DFT results

| Compound | Symmetry | Case | Functional | Enthalpy relative to the I-42d structure [meV/atom] |
|---|---|---|---|---|
| HgSiN2 | Pna21, No. 33 | at 2.5 GPa | GGA-PBE | 6.08 |